At the r²SCAN level, La17Sc15O48 [No. 2] shows a lowest Γ-point optical vibrational wavenumber of 49 cm⁻¹, a top of the phonon spectrum at Γ with the LO–TO correction applied of 667 cm⁻¹ and a mean infrared-active phonon frequency of 107 cm⁻¹.

According to r2SCAN+rVV10, TlAgTe [No. 62] has a lowest Γ-point optical vibrational wavenumber of 22 cm⁻¹, a top of the phonon spectrum at Γ with the LO–TO correction applied of 137 cm⁻¹ and a mean infrared-active phonon frequency of 49 cm⁻¹.

At the GGA-PBEsol level, Lu5YNiCu3 [No. 99] shows a lowest Γ-point optical vibrational wavenumber of 36 cm⁻¹, a highest zone-centre vibrational wavenumber excluding the longitudinal-optical (LO) shift of 140 cm⁻¹ and a frequency ω for in-phase motion of yttrium and its periodic copies of 93 cm⁻¹.

At the r2SCAN+rVV10 level, KNaP2O6 [No. 1] shows a lowest Γ-point optical vibrational wavenumber of 75 cm⁻¹ and a top of the phonon spectrum at Γ with the LO–TO correction applied of 1339 cm⁻¹.

At the r2SCAN+rVV10 level, RbSbS2 [C2/c] shows a lowest Γ-point optical vibrational wavenumber of 38 cm⁻¹ and a top of the phonon spectrum at Γ with the LO–TO correction applied of 348 cm⁻¹.

According to r2SCAN+rVV10, cadmium germanium diphosphide chalcopyrite has a lowest Γ-point optical vibrational wavenumber of 63 cm⁻¹, a top of the phonon spectrum at Γ with the LO–TO correction applied of 398 cm⁻¹ and a mean infrared-active phonon frequency of 258 cm⁻¹.

At the r2SCAN+rVV10 level, SbS2 [C2/m] shows a lowest Γ-point optical vibrational wavenumber of 37 cm⁻¹, a top of the phonon spectrum at Γ with the LO–TO correction applied of 475 cm⁻¹ and a mean infrared-active phonon frequency of 37 cm⁻¹.

At the r2SCAN+rVV10 level, tetragonal CsPb2Br5 [I4/mcm] shows a lowest Γ-point optical vibrational wavenumber of 29 cm⁻¹, a top of the phonon spectrum at Γ with the LO–TO correction applied of 152 cm⁻¹ and a mean infrared-active phonon frequency of 35 cm⁻¹.

According to r2SCAN+rVV10, rubidium hexafluoroplumbate(IV) [No. 164] has a lowest Γ-point optical vibrational wavenumber of 53 cm⁻¹ and a top of the phonon spectrum at Γ with the LO–TO correction applied of 525 cm⁻¹.

At the r2SCAN+rVV10 level, Sn2(SO4)F2 [C2/c] shows a lowest Γ-point optical vibrational wavenumber of 37 cm⁻¹, a top of the phonon spectrum at Γ with the LO–TO correction applied of 1236 cm⁻¹ and a lowest principal static relative permittivity of 12.90.

According to r2SCAN+rVV10, BaMgH2F2 [No. 36] has a lowest Γ-point optical vibrational wavenumber of 46 cm⁻¹, a top of the phonon spectrum at Γ with the LO–TO correction applied of 1319 cm⁻¹ and a mean infrared-active phonon frequency of 82 cm⁻¹.

According to r2SCAN+D4, scandium oxide chloride [No. 59] has a lowest Γ-point optical vibrational wavenumber of 76 cm⁻¹, a top of the phonon spectrum at Γ with the LO–TO correction applied of 668 cm⁻¹ and a lowest principal static relative permittivity of 4.38.

According to r2SCAN+rVV10, LiAl(BF4)F3 [No. 146] has a lowest Γ-point optical vibrational wavenumber of 83 cm⁻¹ and a top of the phonon spectrum at Γ with the LO–TO correction applied of 1211 cm⁻¹.

According to r²SCAN, Li2BaAu [No. 164] has a lowest Γ-point optical vibrational wavenumber of 15 cm⁻¹, a highest zone-centre vibrational wavenumber excluding the longitudinal-optical (LO) shift of 376 cm⁻¹ and a frequency ω for in-phase motion of barium and its periodic copies of 50 cm⁻¹.

At the r2SCAN+rVV10 level, Sb2O2(CO3) [No. 20] shows a lowest Γ-point optical vibrational wavenumber of -157 cm⁻¹ and a top of the phonon spectrum at Γ with the LO–TO correction applied of 1503 cm⁻¹.

According to r2SCAN+rVV10, Ga4GeS4 [Pa-3] has a lowest Γ-point optical vibrational wavenumber of 65 cm⁻¹, a top of the phonon spectrum at Γ with the LO–TO correction applied of 376 cm⁻¹ and a reciprocal effective permittivity for polarons (1/ε∞ − 1/ε0) of 0.0430.

At the r2SCAN+rVV10 level, Ac2CdSe4 [No. 227] shows a lowest Γ-point optical vibrational wavenumber of 15 cm⁻¹ and a highest phonon frequency of 193 cm⁻¹.

At the r2SCAN+rVV10 level, Tl9SbTe3S3 [No. 1] shows a lowest Γ-point optical vibrational wavenumber of 23 cm⁻¹ and a top of the phonon spectrum at Γ with the LO–TO correction applied of 288 cm⁻¹.

At the r2SCAN+rVV10 level, RbPb2Br5 [No. 140] shows a lowest Γ-point optical vibrational wavenumber of 31 cm⁻¹, a top of the phonon spectrum at Γ with the LO–TO correction applied of 153 cm⁻¹ and a mean infrared-active phonon frequency of 41 cm⁻¹.

According to r2SCAN+rVV10, NaB2F7 [No. 15] has a lowest Γ-point optical vibrational wavenumber of 30 cm⁻¹ and a top of the phonon spectrum at Γ with the LO–TO correction applied of 1307 cm⁻¹.

According to r2SCAN+rVV10, beta-indium sesquiselenide has a lowest Γ-point optical vibrational wavenumber of -67 cm⁻¹ and a top of the phonon spectrum at Γ with the LO–TO correction applied of 214 cm⁻¹.

According to r2SCAN+rVV10, Na4Si3B3O12Cl [No. 218] has a lowest Γ-point optical vibrational wavenumber of 75 cm⁻¹ and a top of the phonon spectrum at Γ with the LO–TO correction applied of 1173 cm⁻¹.

According to r2SCAN+rVV10, elpasolite Cs2LiYCl6 [Fm-3m] has a lowest Γ-point optical vibrational wavenumber of 53 cm⁻¹, a top of the phonon spectrum at Γ with the LO–TO correction applied of 306 cm⁻¹ and a mean infrared-active phonon frequency of 111 cm⁻¹.

At the r2SCAN+rVV10 level, PbHfS3 [R3c] shows a lowest Γ-point optical vibrational wavenumber of 45 cm⁻¹, a top of the phonon spectrum at Γ with the LO–TO correction applied of 425 cm⁻¹ and a mean infrared-active phonon frequency of 113 cm⁻¹.

According to r2SCAN+D4, Ag(NH3)Br [No. 11] has a lowest Γ-point optical vibrational wavenumber of 36 cm⁻¹ and a top of the phonon spectrum at Γ with the LO–TO correction applied of 3516 cm⁻¹.

According to r²SCAN, LaGa2 [P6/mmm] has a lowest Γ-point optical vibrational wavenumber of 65 cm⁻¹ and a highest zone-centre vibrational wavenumber excluding the longitudinal-optical (LO) shift of 247 cm⁻¹.

At the r2SCAN+rVV10 level, sodium fluoride [No. 84] shows a lowest Γ-point optical vibrational wavenumber of 69 cm⁻¹ and a top of the phonon spectrum at Γ with the LO–TO correction applied of 429 cm⁻¹.

According to r2SCAN+rVV10, AgPO3 [P21/c] has a lowest Γ-point optical vibrational wavenumber of 36 cm⁻¹, a top of the phonon spectrum at Γ with the LO–TO correction applied of 1280 cm⁻¹ and a lowest principal static relative permittivity of 5.56.

According to r2SCAN+rVV10, SiAsCl [No. 31] has a lowest Γ-point optical vibrational wavenumber of 83 cm⁻¹ and a top of the phonon spectrum at Γ with the LO–TO correction applied of 540 cm⁻¹.

At the r2SCAN+rVV10 level, K3TaSe2S2 [No. 42] shows a lowest Γ-point optical vibrational wavenumber of 61 cm⁻¹ and a top of the phonon spectrum at Γ with the LO–TO correction applied of 445 cm⁻¹.

According to r2SCAN+rVV10, CaIn2Te4 [No. 97] has a lowest Γ-point optical vibrational wavenumber of 37 cm⁻¹ and a top of the phonon spectrum at Γ with the LO–TO correction applied of 199 cm⁻¹.

According to r2SCAN+rVV10, TlBi(IO3)4 [No. 18] has a lowest Γ-point optical vibrational wavenumber of 30 cm⁻¹, a top of the phonon spectrum at Γ with the LO–TO correction applied of 798 cm⁻¹ and a lowest principal static relative permittivity of 14.50.